* a-InGaZnO (In:Ga:Zn = 2:1:3), O atom (bonded to 2 In, 1 Ga and 1 Zn at 1.90 to 2.20 Å), defect-free, quenched sample 5: LAK on r²SCAN geometries (remark: such values missed their lab check; a learned potential made the glass) ¹⁷O quadrupolar coupling constant C_Q 2.57 MHz
* amorphous In-Ga-Zn oxide (In:Ga:Zn = 3:1:1), O atom (bonded to 3 In; 3.99 Å from the defect) at interstitial H (charge -1; as a hydroxyl; nearest metals Zn at 2.6 Å, In at 2.9 Å, In at 2.9 Å, Ga at 3.0 Å and In at 3.1 Å): HSE06 on r²SCAN geometries (remark: such values missed their lab check; a learned potential made the glass; it may ionize in a larger cell; metals trap two of the electrons, and in HSE06 such forms are almost never as stable as charge +1) ¹⁷O quadrupolar coupling constant C_Q 3.92 MHz